* rhombohedral MoCrFe (R-3m): r²SCAN mean Bader charge (Mo) 0.21 e, mean Bader charge (Cr) 0.08 e, mean Bader charge (Fe) -0.29 e